{"compound": "wurtzite ZnO(10-10) bearing 11.9 F per nm² after fluorination", "system": "surface Zn atom (bonded to 2 O and F, and to I of the adsorbate; 1.1 Å below the adsorbate-free surface's top heavy atom) beside reacted SiH2I2 (split into FH2ISi (with F from the slab, with no bond to the surface) and I (on Zn)), surface coverage 0.75 nm⁻²", "method": "r²SCAN ΔSCF on r²SCAN+rVV10 geometries", "remark": "its lab check passed, but had no case like this; the surface is metastable, as it has a lower form; its calibration, in a metal, may not carry over; other products may be lower", "core-level Zn 2p3/2 binding energy (from the vacuum level of the adsorbate-free surface, calibrated to one measured line) [eV]": 1028.15}